{"formula": "Cu3AsSe4", "sg": "P-43m, cubic", "measured": "Cu3AsSe4 (sphalerite): density 5.61 g/cm³ (experimental)", "xc": "r2SCAN", "lattice constant a [Å]": 5.559, "density [g/cm³]": 5.621, "mean distance to the nearest neighbour [Å]": 2.395}